Simulation summary

Crystal & Space group & Case & Method & Remark & Surface energy [J/m2] \\
\hline
SrMg₉Ag₃ & C2/m & (11-1) surface & r2SCAN & - & 0.82 \\
Ca₂Ga₂O₅ & Ima2 & (101) surface & r²SCAN+rVV10 & may be polar & 1.74 \\